DFT results

4H-carborundum, substitutional Cl on the C site complexed with substitutional B on the Si site, 4H polytype, charge 0, C1 symmetry, atom: the defect's B, with 3 C as neighbours | HSE06 at r²SCAN's lattice | highest local vibrational mode (LVM) frequency with only this atom allowed to move: 765 1/cm
beta-trisilicon tetranitride (space group P6<sub>3</sub>/m), substitutional O on the N site complexed with substitutional Mg on the Si site, charge -1, Cs symmetry, atom: the defect's O, with 2 Si and 1 Mg as neighbours | DFT (r2SCAN) | highest local vibrational mode (LVM) frequency with only this atom allowed to move: 784 1/cm | ν̃_E (intermediate-stiffness axis, all other atoms fixed): 615 1/cm | single-atom vibrational frequency in the softest direction with all other atoms frozen: 370 1/cm
elemental silicon, O in an interstitial position complexed with C in an interstitial position, charge 0, Cs symmetry, atom: the defect's C, with 3 Si as neighbours | DFT (r2SCAN) | highest local vibrational mode (LVM) frequency with only this atom allowed to move: 1052 1/cm | ν̃_E (intermediate-stiffness axis, all other atoms fixed): 758 1/cm | single-atom vibrational frequency in the softest direction with all other atoms frozen: 238 1/cm
corundum (aluminum(III) oxide), substitutional N on the O site complexed with substitutional Cl on the O site, charge 0, C1 symmetry, atom: the defect's N, with 4 Al as neighbours | DFT (r2SCAN) | highest local vibrational mode (LVM) frequency with only this atom allowed to move: 847 1/cm | ν̃_E (intermediate-stiffness axis, all other atoms fixed): 743 1/cm | single-atom vibrational frequency in the softest direction with all other atoms frozen: 570 1/cm
quartz (silicon(IV) oxide) (space group P3<sub>2</sub>21), substitutional P on the Si site complexed with substitutional Hf on the Si site, charge +1, C1 symmetry, atom: the defect's P, with 4 O as neighbours | RPBE at r²SCAN's lattice | highest local vibrational mode (LVM) frequency with only this atom allowed to move: 764 1/cm
baddeleyite-type hafnium(IV) oxide, substitutional Si on the Hf site complexed with substitutional Si on the Hf site, charge -2, C1 symmetry, atom: the defect's Si with the longer distance to its nearest O, with 3 O as neighbours | DFT (r2SCAN) | highest local vibrational mode (LVM) frequency with only this atom allowed to move: 453 1/cm | ν̃_E (intermediate-stiffness axis, all other atoms fixed): 404 1/cm | single-atom vibrational frequency in the softest direction with all other atoms frozen: 377 1/cm
gallium mononitride, substitutional O on the N site complexed with substitutional Be on the Ga site, charge 0, C3v symmetry, atom: the defect's O, with 3 Ga and 1 Be as neighbours | DFT (r2SCAN) | highest local vibrational mode (LVM) frequency with only this atom allowed to move: 506 1/cm | ν̃_E (intermediate-stiffness axis, all other atoms fixed): 505 1/cm | single-atom vibrational frequency in the softest direction with all other atoms frozen: 328 1/cm